Calculated properties

Hf<sub>2</sub>Ni<sub>2</sub>Sn (P4<sub>2</sub>/mnm, No. 136), (100) facet, 14.0 Å thick film / HISS / work function: 3.80 eV
orthorhombic perovskite NaO<sub>3</sub>Os, (001) facet, 10.6 Å thick film / r²SCAN / work function: 4.69 eV
A15 Mo, (001) facet, 8.1 Å thick film / GGA-PBEsol / work function: 4.31 eV [experimental value: Mo (bcc, Im-3m): work function = 4.53 eV (single crystal, (001) face)]
V5Al2 (C2/m), (001) surface, 13.2 Å film / r²SCAN / work function: 3.60 eV
AgIn<sub>5</sub>, (010)-cut slab, film thickness ~13 Å / GGA-PBEsol / work function: 4.22 eV
AgBaSi (Immm, No. 71), (100) facet, 6.7 Å thick film / r2SCAN+SOC / work function: 3.21 eV
MoNb<sub>2</sub>V (Fm-3m, No. 225), (110) facet, 4.5 Å thick film / r²SCAN / work function: 4.46 eV
HfTa2Mn3, (110) film, about 9 Å thick / GGA-PBEsol / work function: 4.66 eV
InNbZr<sub>2</sub> (P4/mmm, No. 123), (110) facet, 5.0 Å thick film / r²SCAN / work function: 4.14 eV
C<sub>2</sub>Cr<sub>2</sub>MoNb (P4mm, No. 99), (110) facet, 8.6 Å thick film / TM / work function: 4.58 eV
WAs2 (C2/m), (010) surface, 9.9 Å film / HSE / work function: 4.85 eV
Nb2CN (Imm2), (100) surface, 4.5 Å film / GGA-PBEsol / work function: 4.01 eV